DFT results

Crystal, Symmetry, Case, Functional, Remark, Result
(0001)-oriented α-Al2O3 with a hydroxylated surface (15.3 bridging OH sites/nm²), -, "band of the antisymmetric Mo-F stretch of F bonded to Mo (4 modes per cell) at the reacting site before the step O-MoF5* + H2O → O-MoF4(OH)* + HF (earlier: MoF6 binds at O-H and loses F as HF), cell area 1.4 nm²", r2SCAN+rVV10, "less sure, as it couples to atoms that were held", share of the assigned vibration in the band 69 %
aqueous-phase scission of the tantalum–oxygen bond in TaO(OH)2-OTaO(OH)2 (a molecular model for Ta2O5) by NH3, -, "explicit solvation by 3 further H2O, 1 mol dm⁻³ etchant, mechanism in which the metal first coordinates the new ligand", ωB97M-V/C-PCM//B3LYP-D4, "this method missed its lab check; includes the metal's uptake of water; the metal may hold too few waters; forms with a further bridge, which can be much lower, were left out", "G_rel of the reactant complex (RC) at 25 °C, with the infinitely separated reactants set to zero -113.0 kJ/mol; Gibbs energy of activation Δ‡G for TS1 measured from the isolated reactants (formation of the Ta-N bond, 25 °C) -50.5 kJ/mol; ΔG(separated reactants → intermediate) at 25 °C, with the bond still intact and a new ligand other than water on the metal -124.5 kJ/mol; Gibbs energy at 25 °C of the second transition state, where the tantalum–oxygen bond breaks, referenced to infinitely separated reactants -38.6 kJ/mol; free energy of the product complex with respect to the isolated reactants at 25 °C -90.2 kJ/mol"
gaseous Sn(OH)2, -, name: dihydroxotin, ωB97M-V without VV10//ωB97X-D3(BJ), not checked against measurements, average static electronic dipole polarizability 7.40 Å³
Cu on Ti's site in amorphous Ti42C17N41, -, mean over sites, RPBE on r2SCAN geometries, not checked against measurements; a learned potential made the glass; some hops differ from the host atom's; sites were chosen for an easy hop of the host's atom, "Eb(solute–V_Ti), neighbouring pair, positive for attraction 0.40 eV"
a-HfO2 with an OH site density of 6.7 sites/nm², -, "reaction O-H* + Hf(NMe2)4 → O-Hf(NMe2)3* + HNMe2 (Hf(NMe2)4 = tetrakis(dimethylamido)hafnium) at a full inhibitor layer of benzenethiol (bound by PhSH + OH* → C6H5S* + H2O; 4.2 per nm²), 1.19 nm² supercell", rev-vdW-DF2//r2SCAN+rVV10, "not checked against measurements; a surface atom is drawn up, over an unknown barrier; one patch of a glass that a learned potential made; other bonds change too", reaction energy from the separated reactants to the separated products 0.93 eV
solid Al2(dmap)2(Me)4, -, "ordered model of a disordered molecular solid, space group P21/c, 4 formula units in the primitive cell, assumed isostructural with the indium analog", rev-vdW-DF2, -, dens. 1.112 g/cm3; lattice parameter along the unique axis 7.653 Å
surface reaction CHCHCHCHCH_ads → CHCHCHCHC_ads + H_ads on single-crystal Ru(0001), -, -, rev-vdW-DF2, -, "breaking C-H bond distance at the TS 1.54 Å; modulus of the imaginary harmonic frequency of the transition structure on a rigid slab 760 cm⁻¹; Q_ads^TS (Bader, net) -0.87 e; zero-point energy correction to the forward activation energy -0.09 eV"
D019 MoRh3, P63/mmc, -, PBEsol + Boltzmann transport, the same calculation in r2SCAN missed its lab check, "electron-phonon resistivity at 373 K along [100] 22.4 μΩ-cm; electrical resistivity due to phonon scattering at 373 K, current along c 21.9 μΩ-cm; direction-averaged phonon-limited resistivity at 373 K 22.2 μΩ-cm"
parallel-stacked heterobilayer of HfS2 on ZrS2 switched from AbC AbC to AbC BcA by interlayer sliding, -, "sites labeled bottom to top, uppercase for anions and lowercase for cations, strained to the same lattice parameter", DFT-LDA, not checked against measurements; the LDA lacks long-range dispersion, interlayer binding energy (in AbC AbC stacking) 12.75 meV/Å²
amorphous InGaZnO_x (In/Ga/Zn molar ratio 2/1/2), -, "In atom (neighbours O at 2.08, 2.13, 2.25 and 2.35 Å; nearest metal Zn at 3.19 Å; 2.1 Å from the defect) with the most spin in its sphere at an O vacancy (charge +1; the missing O was bonded to 3 In; nearest metals In at 2.1 Å, In at 2.2 Å, In at 2.6 Å, In at 3.3 Å and Zn at 3.5 Å)", HSE06 on r2SCAN geometries, not checked against measurements; a learned potential made the glass; this method's Ga and In couplings were 30 to 70% too small in two measured radicals; the isotropic part lacks core polarization; this form is never the stable one in HSE06, A_iso(¹¹⁵In) 3271 MHz; principal value of A(¹¹⁵In) with the smallest magnitude 3182 MHz; principal hyperfine parameter Aii of ¹¹⁵In (second largest in magnitude) 3183 MHz; ¹¹⁵In hyperfine interaction along the principal axis of strongest coupling 3447 MHz
the bcc Mo(110) / 3 atomic planes of Ta-terminated rock-salt TaN(111) / hcp Ru(0001) junction, -, "listed from the bottom up, matched at 10:9:12 surface cells, strained by up to 2.5%, each crystal's close-packed rows turned from the last one's by 0° then 29°", r²SCAN, an idealized interface, "lower molybdenum net Bader charge per unit area -2.0 e/nm²; Bader charge per area on the TaN (positive = electron deficit) 7.7 e/nm²; electrons lost per unit area by the upper Ru (Bader analysis, negative if gained) -5.7 e/nm²"
V_Zr center (V = vanadium) in free-standing monolayer ZrSe2 (1T polytype), -, -, dielectric-dependent range-separated hybrid r2SCAN, "a shallow level, mostly set by the cell's size; depends on the cell's size; such values missed their lab check", E(0/-1) - E_VBM 0.50 eV; E_CBM - E(0/-1) 1.33 eV; ε(0/-1) vs. vacuum -6.00 eV
non-crystalline Ga2O3, -, "O atom (neighbours Ga at 1.85 Å (which has 4 O), Ga at 1.89 Å (5 O), Ga at 2.04 Å (5 O); 2.37 Å from the defect) at an O vacancy (charge +2; the missing O was bonded to 3 Ga; nearest metals Ga at 2.1 Å, Ga at 2.1 Å, Ga at 2.3 Å, Ga at 2.7 Å and Ga at 3.1 Å)", r2SCAN with half a core hole, such values missed their lab check; a learned potential made the glass, defect-induced shift of the same atom's O K-edge onset 0.20 eV; O K-edge absorption centroid shift relative to the same atom without the defect -0.08 eV
CuAl, C2/m, "Ru_Al center, Al site, Wyckoff position 4i, nearest neighbor Cu at 2.43 Å, β = 125°", r2SCAN + defect scattering theory, not checked against measurements, "Δρ0,avg/c in the dilute limit 26.0 μΩ cm per at.%; a-axis residual resistivity per atomic percent in the dilute limit 28.2 μΩ cm per at.%; Δρ0,b/c in the dilute limit 22.5 μΩ cm per at.%; specific residual resistivity along the c axis (dilute limit) 24.2 μΩ cm per at.%"
Cl2 adsorbate on a clean Cu2O(111) substrate, -, "coverage 0.81 per nm², reacted: split into 2 × Cl (on Cu), 1 Cl-Cl bond opened", r2SCAN+rVV10, "the gap nearly closes, so it's sensitive to the cell and method; distant slab atoms move, so it may depend on the cell's size; the surface is metastable, as it has a lower form", "shortest interfacial Cl-Cu bond, adsorbate Cl to substrate Cu 2.11 Å"
a (111) superlattice of perovskite SrTiO3 and LaScO3, -, "1 and 1 cation planes in turn, stress-free, space group Pc", HSE06 on r2SCAN+rVV10 geometries, not checked against measurements, calculated band gap 4.63 eV
glassy Na2Si2O5, -, "reaction Si-O + H2O → Si-OH + H-O of one molecule with one Si-O bond, at one 1.57 Å bond of the attacked SiO4 unit, selected for low transition-state energy, the leaving O bound to 1 Si and 3 Na at 92°, 100° and 147° from the bond", r2SCAN on r2SCAN+rVV10 geometries, the same calculation in r2SCAN+rVV10 missed its lab check on reaction energies; a learned potential made the glass; other bonds change too; the search is unsure in glasses with a metal; the attacked bond doesn't fully break, product-state energy with the free molecule plus empty glass as the zero of energy (negative = more stable) -0.62 eV
Zr5Ir3, P63/mcm, geometry optimized at the r²SCAN level, LAK, -, average carrier speed at the Fermi level 2.86 ×10⁵ m/s
a-SiO2 with an OH site density of 4.1 sites/nm², -, "reaction O-H* + MoO2Cl2 → O-MoO2Cl* + HCl at a full inhibitor layer of (diethylamino)trimethylsilane (bound by SiMe3(NEt2) + H* → SiC3H9* + C4H11N; 2.8 per nm²), less one molecule per cell,, 1.45 nm² surface unit cell, gas-phase pressure of 10 Pa", transition-state theory on rev-vdW-DF2//r2SCAN+rVV10, not checked against measurements; one patch of a glass that a learned potential made; the slab has a lower form; with estimated vibrations, "kB T² d ln k/dT for the reaction from the adsorbed state at 400 °C 0.75 eV; log10 of the rate constant from the adsorbed state in s⁻¹ at 400 °C 7.6; log kb (base 10, backward reaction, s⁻¹) at 400 °C 9.0; Ea for desorption of the gaseous product (Arrhenius, 400 °C) 0.35 eV; log10 k in s⁻¹ for the product desorption step at 400 °C 12.5; log10 of the fraction of impinging molecules that react at 400 °C -6.8"
amorphous Ga-Zn oxide (Ga:Zn = 1:1), -, "O vacancy holding one H (charge 0; as H on metal; the missing O was bonded to 2 Ga and 1 Zn; nearest metals Zn at 1.8 Å, Ga at 1.9 Å, Ga at 2.1 Å, Zn at 3.4 Å and Ga at 3.5 Å)", HSE06 on r2SCAN geometries, not checked against measurements; a learned potential made the glass; this form is never the stable one in HSE06, "rms EPR linewidth ΔB_rms (whole pattern, In, Ga and H hyperfine structure) 107.4 mT; standard deviation of the full EPR spectrum due to In, Ga and H hyperfine splittings excluding the largest-contributing nucleus 16.8 mT; normalized participation ratio of the spin density (~160-atom cell) 0.031"
4H-SiC, P63mc, "F on C's site next to interstitial F, in its lowest form at each charge", r²SCAN, not checked against measurements, "E(+2/+1) - E_VBM 1.72 eV; d(ET − EV)/dp, +2/+1 level 5 meV/GPa; d(EC − ET)/dp, +2/+1 level -2 meV/GPa"
the aqueous reaction Si(NH2)3(NHSi(OH)3) + H3PO4 → Si(NH2)3(OP(O)(OH)2) + Si(OH)3(NH2), -, "undissociated molecules at 1 mol/L in pure water, no explicit solvent", ωB97M-V/SMD//B3LYP-D4, checked against only a few measurements, reaction free energy at 25 °C -74.1 kJ/mol; electronic reaction energy ΔE -75.5 kJ/mol
amorphous In-Zn oxide (In:Zn = 1:3), -, "Zn atom (bonded to 5 O; to 4 O without the defect; 2.45 Å from the defect) at interstitial H (charge -1; as a hydroxyl; nearest metals Zn at 2.3 Å, Zn at 2.4 Å, In at 2.7 Å, Zn at 2.7 Å and Zn at 2.8 Å)", r²SCAN, "not checked against measurements; a learned potential made the glass; it may ionize in a larger cell; metals trap two of the electrons, and in HSE06 such forms are almost never as stable as charge +1; without the cell's charged background, about 0.2 eV higher per unit of positive charge; with the core hole its sign may differ", "ΔEB(Zn 1s, initial state) with respect to the pristine-film Zn average -0.42 eV; ΔEB(Zn 1s, initial state) with respect to the same site in the defect-free cell -0.47 eV"
carbon-doped oxide (SiCOH) with one CH3 per Si (amorphous Si22C22O33H66 model), -, "one CO molecule, at the migration bottleneck of one glass model, centred 1.76 Å from the nearest atom before gas insertion, tightest contact 2.34 Å from guest O to host H", transition-state theory on r2SCAN+rVV10, not checked against measurements; the glass is a bond-switching model; uncertain by an order of magnitude or more; a real film may be far more permeable, "log_10 of the 25 °C dilute-gas permeability through that cell, expressed in mol s⁻¹ m⁻¹ Pa⁻¹ -18.3; log_10 of the 200 °C dilute-gas permeability through that cell, expressed in mol s⁻¹ m⁻¹ Pa⁻¹ -17.1; log_10 of the 400 °C dilute-gas permeability through that cell, expressed in mol s⁻¹ m⁻¹ Pa⁻¹ -16.4"